DFT results

r²SCAN+rVV10 run on pristine W(110), reaction [C6H6N]* + Hf(MeCp)2Me2 → Me* + [C6H6N]Hf(MeCp)2Me* (Hf(MeCp)2Me2 = dimethylbis(methylcyclopentadienyl)hafnium) at a full inhibitor layer of aniline (bound by aniline → C6H6N* + ½ H2; 2.7 per nm²), supercell area of 1.48 nm² finished: r‡(Hf–N) for the reacting atoms = 2.99 angstrom, r‡(Hf–C) for the reacting atoms = 4.42 angstrom, r‡(C–W) for the reacting atoms = 3.12 angstrom, r‡(N–W) for the reacting atoms = 3.48 angstrom
r²SCAN+rVV10 run on pristine Rh(111), reaction Hf(NMe2)4 → Hf(NMe2)3* + NMe2* (Hf(NMe2)4 = tetrakis(dimethylamido)hafnium) at a full inhibitor layer of aniline (bound by aniline → C6H6N* + ½ H2; 3.0 per nm²), supercell area of 0.99 nm² (remark: an unconfirmed saddle; r2SCAN+rVV10's magnetism here may be an artefact; the inhibitors move aside, over an unknown barrier) finished: r‡(Hf–N) for the reacting atoms = 3.93 angstrom, r‡(Hf–Rh) for the reacting atoms = 5.23 angstrom, r‡(N–Rh) for the reacting atoms = 2.89 angstrom
r²SCAN+rVV10 run on bare Ru(0001), reaction Hf(NMe2)4 → Hf(NMe2)3* + NMe2* (Hf(NMe2)4 = tetrakis(dimethylamido)hafnium) at a full inhibitor layer of benzenethiol (bound by PhSH → C6H5S* + ½ H2; 1.9 per nm²), 1.57 nm² cell (remark: an unconfirmed saddle; the inhibitors move aside, over an unknown barrier) finished: r‡(Hf–N) for the reacting atoms = 2.81 angstrom, r‡(N–Ru) for the reacting atoms = 2.19 angstrom